DFT results

| crystal | symmetry | system | theory | volume calculated with the PBEsol functional [Å^3/atom] | E_f (PBEsol) [eV per atom] |
|---|---|---|---|---|---|
| LaZnSn | P-6m2 | compare: structure | DFT-PBEsol | 25.39 | -0.650 |
| H5 Hf2 Si1 W2 | No. 129 | compare: mixture | DFT-PBEsol | 9.69 | -0.389 |